Formula & Symmetry & Case & Method & Remark & Result \\
\hline
tetragonal NbRu₅Si₄(101) surface & P4/mmm & 8.6 Å thick layer & r²SCAN+rVV10 & doubtful: it includes the strain energy of another functional's geometry & surface formation energy 3.12 J/m^2 \\
tetragonal Ag₂CuSnSe₄(100) surface & I4̄ & 8.8 Å thick layer & DFT-r2SCAN & - & workfunction 5.24 eV \\
hexagonal Y₆MnSn₂ & P6̄2m & - & DFT-HSE06 & doubtful: it includes the strain energy of another functional's geometry & formation energy -0.52 eV/atom \\
trigonal PdPtSb₂(101̄0) surface & P3̄m1 & 3.6 Å thick layer & DFT (LDA) & - & workfunction 5.27 eV \\
trigonal Y₂HfP₃ & P3̄m1 & neutral Heᵢ center, calculated in a cell of 24 atoms & r²SCAN+SOC & - & electronic density of states near the Fermi level (within about 0.4 eV) 0.232 states/eV per atom \\
PbMn2I6 & C2/m & - & PBEsol+DMFT & - & maximum dynamically screened moment of a d shell in the paramagnetic state 4.880 μB; largest equal-time local magnetic moment of any d shell 4.892 μB \\
zircon-type SmCrO₄ & - & - & PBEsol+SOC & - & total magnetic moment per atom 0.99 μ_B/atom \\
monoclinic ordered W₀.₆Mo₀.₄S₁.₄Se₀.₆ & Cm & two-dimensional (2D) nanosheet, number of layers: 2 & HISS+SOC & doubtful & IP 5.16 eV \\
monoclinic Li₂CuO₂ & C2/m & Ni(Li) center, 1/12 substitution & PBE0 & - & calculated energy separation between the highest filled and lowest empty states 1.262 eV; total spin moment m_s of the cell 7 μB; largest local magnetic moment (spin contribution) 1.159 μB \\
orthorhombic Sc₂TiO₅(001) surface & Cmcm & 10.0 Å thick layer & vdW-DF3-opt1 & - & IP 7.49 eV \\
monoclinic ordered In₀.₅Ga₀.₁₂₅Al₀.₃₇₅N & Cm & neutral V(N) center (site 6 of 8), calculated in a cell of 32 atoms & DFT-PBEsol & doubtful & total spin moment m_s of the cell 0.230 μB; largest local magnetic moment (spin contribution) 0.023 μB \\
rhombohedral La₂RuAlO₆(112̄0) surface & R3̄ & 5.5 Å thick layer & DFT-HSE06 & - & IP 5.65 eV \\
monoclinic ScBi₃Se₆(010) surface & P2₁/m & 8.0 Å thick layer & DFT-PBEsol & - & IP 5.34 eV \\
rhombohedral CaHgBr₂(112̄0) surface & R3̄m & 14.5 Å thick layer & MS-PBEl & - & CBM depth below vacuum 2.35 eV \\
tetragonal Zr₂RuGa₈ & P4/mmm & - & r²SCAN+SOC & - & electronic density of states near the Fermi level (within about 0.4 eV) 0.354 states/eV per atom \\
rhombohedral InSbO₃ & R3̄ & two-dimensional (2D) nanosheet, number of layers: 2 & rev-vdW-DF2 & - & hole effective mass (harmonic mean over directions) 1.908 m0 \\
Y2Sc2CSb2 & I4/mmm & (100) surface, 11.1 Å film & DFT-r2SCAN & - & workfunction 3.30 eV \\
rhombohedral BaMoF₆ & R3̄ & - & vdW-DF & - & electronic density of states near the Fermi level (within about 0.4 eV) 0.521 states/eV per atom; degree of spin polarisation around E_F 100 %; largest local magnetic moment (spin contribution) 1.636 μB \\
rhombohedral CsClF₆ & R3̄m & Br(Cl) center, 1/4 substitution & DFT-r2SCAN & - & a-axis length 5.695 angstrom; unit-cell edge length c 15.18 angstrom; mean dopant–neighbour distance over the 6 closest atoms 1.882 angstrom; volume change per atom 1.203 % \\
monoclinic TaSn₃S₄Se₄ & Pm & - & r²SCAN+D3(BJ) & - & electronic density of states near the Fermi level (within about 0.4 eV) 0.215 states/eV per atom \\
monoclinic Pd₈SbP₂ & C2/m & Ag(Pd) center (site 3 of 3), 12.5% Ag doping & DFT-HSE06 & - & electronic density of states near the Fermi level (within about 0.4 eV) 0.282 states/eV per atom \\
orthorhombic TiCuAl₆ & Cmmm & neutral Cᵢ center, 32-atom supercell, elemental reference states & DFT-HSE06 & doubtful: it includes the strain energy of another functional's geometry & ΔE_f 2.06 eV \\
tetragonal CeCuOTe(100) surface & P4/nmm & 4.0 Å thick layer & DFT-PBEsol & - & surface formation energy 0.64 J/m^2 \\
monoclinic Co₄Ni₄CuRu₅ & Pm & - & DFT-PBEsol & - & electronic density of states near the Fermi level (within about 0.4 eV) 1.385 states/eV per atom; degree of spin polarisation around E_F -5.09 %; largest local magnetic moment (spin contribution) 1.654 μB; energy relative to the composition-weighted average of Co₂Ni₂Cu₃ and Co₂Ni₂Ru₃ in their R3m forms 45.71 meV/atom \\
CuAl2-type AgIn₂ & - & - & r²SCAN+D3(BJ)+SOC & - & electronic density of states near the Fermi level (within about 0.4 eV) 0.356 states/eV per atom \\
tetragonal Mg₄LaIr₂(001) surface & P4₂/mnm & 10.0 Å thick layer & v2-sregTM & - & electronic density of states near the Fermi level (within about 0.2 eV) 0.458 states/eV per atom \\
Mg2ScGe & P4/mmm & neutral Mg-on-Ge antisite, 32-atom cell, from the pure elements & TM & doubtful: it includes the strain energy of another functional's geometry & ΔE_f 1.63 eV \\
Heusler-type Mn₃Si & - & Sn(Mn) center (next to 8 Mn), 1/24 substitution & DFT-PBEsol & doubtful & electronic density of states near the Fermi level (within about 0.4 eV) 0.999 states/eV per atom; degree of spin polarisation around E_F 64.41 %; total spin moment m_s of the cell 5.506 μB; largest local magnetic moment (spin contribution) 2.341 μB \\
triclinic Cu₃Nb₂O₈ & P1̄ & Ce(Nb) center, 1/4 substitution & optPBE-vdW & not the ground state; doubtful: it includes the strain energy of another functional's geometry & energy of substitution -0.18 eV \\
trigonal Sr₃Cu₄As₄ & P3̄m1 & - & DFT-PBEsol & - & electronic density of states near the Fermi level (within about 0.4 eV) 0.364 states/eV per atom \\
Bi2In2Sb2Te9 & - & sheet & DFT-HSE06 & - & IP 5.36 eV \\
rhombohedral Ga₆N₅P & R3 & - & PET-OMat-S+D3(BJ) (machine-learned potential) & - & modulus of rigidity (Hill average) 91.72 GPa; Young's modulus (Voigt–Reuss–Hill average) 227.6 GPa; C11 282.8 GPa; C12 95.49 GPa; C13 62.26 GPa; C33 311.9 GPa \\